{"compound": "HfZrO4", "space_group": "Pc, no. 7", "system": "hafnium-site platinum, polar orthorhombic phase, Hf and Zr in alternate (001) planes, charge -3, spin 1/2, about C1 symmetry, nucleus: Pt with 3 O at 2.00 to 2.26 Å, 1 Zr at 2.77 Å and 1 Hf at 2.94 Å, part of the defect and with the most spin", "method": "r2SCAN on HSE06 geometries", "remark": "transition-metal guests' couplings missed their lab check; this charge is never the stable one; much of the isotropic part may be the PAW potential's error; the orbital term is left out, and may be large; in a test radical the isotropic part was over 25% off the all-electron value", "isotropic ¹⁹⁵Pt hyperfine coupling a [MHz]": 3472}